Sr2K3As3 in I4cm by r²SCAN+rVV10 -> density 3.32 g/cm³, energy above competing phases 24 meV/atom, cohesive energy 2.87 eV/atom
PbThV2O8 in I-4 by r²SCAN -> hole mass in the heaviest direction 3.45 mₑ, holes' distance to the next band at their edge 1.08 eV, electrons' least distance to the next band, among the states near their edge 0.17 eV, holes' least distance to the next band, among the states near their edge 0.84 eV, complexity factor of the electrons 0.8
RhMgY2 in Fm-3m by r²SCAN -> density 5.55 g/cm³, energy above competing phases 133 meV/atom, cohesive energy 4.25 eV/atom, states at Fermi level 0.66 per eV per atom
SrLi5 in P6/mmm by r²SCAN -> formation energy 0.00 eV/atom
AlTi4PN2 in P-6m2 by r²SCAN -> resistivity at 300 K of a square wire 8 nm wide in r2SCAN 42.8 μΩ cm
Pd2BaS4 in P2_1/m by r²SCAN+rVV10 -> theoretical Kane energy of the transition across the least direct gap 0.00 eV
Ir2ThGe2 in I4/mmm by r²SCAN -> volume 18.2 Å³/atom
ZnGeAsP in Pmc2_1 by r²SCAN -> electron effective mass 0.21 m_e
TiO2 in I4/mmm, temperature: 300 by Boltzmann equation in r²SCAN -> mean lattice thermal conductivity in r2SCAN at 300 K 5.4 W/(m K), lattice thermal conductivity in its worst direction at 300 K by the Boltzmann equation in r2SCAN 4.55 W/(m K), ratio of the best direction's lattice thermal conductivity to the worst's at 300 K by the Boltzmann equation in r2SCAN 1.59, mean width of the phonons, as a share of their frequency, at 300 K by the Boltzmann equation in r2SCAN 4.2 %, share of the lattice thermal conductivity that is tunnelling between modes at 300 K by the Boltzmann equation in r2SCAN 14 % [measured: TiO2 (rutile, P42/mnm): thermal conductivity 8.4 W/(m K) (300 K)]
Cu6BaP2 in I4/mmm by r²SCAN+rVV10 -> highest plasma frequency of any direction 4.82 eV, difference between the highest and the lowest plasma frequency 0.54 eV
Pt3BaP in P4mm by r²SCAN -> density 12.82 g/cm³, energy above competing phases 42 meV/atom, cohesive energy 5.34 eV/atom, states at Fermi level 0.56 per eV per atom
Th2ZnMgN4 in Pmc2_1 by LDA -> magnetic moment 0.00 μB/atom